Fr3ZnF6 (space group Fm-3m); r²SCAN; energy of formation: -2.56 eV/atom
YFe (space group Pnma); r²SCAN; energy of formation: 0.11 eV/atom
Ca1 Cu2 Sr1 (space group Amm2, No. 38); r²SCAN; energy of formation: -0.06 eV/atom
Ce1 In7 Pt2 (space group I4/mmm, No. 139); r²SCAN; energy of formation: -0.61 eV/atom
Ge2 La1 Y1 Zn2 (space group P6₃/mmc, No. 194); r²SCAN; energy of formation: -0.77 eV/atom
Cu1 K2 S8 U3 (space group R3m, No. 160); r²SCAN+rVV10; energy of formation: -1.48 eV/atom
Cd1 Cs4 P2 (space group R-3m, No. 166); r²SCAN+rVV10; energy of formation: -0.47 eV/atom
P1 Rb1 Se6 (space group Pca2₁, No. 29); r²SCAN+rVV10; energy of formation: -0.42 eV/atom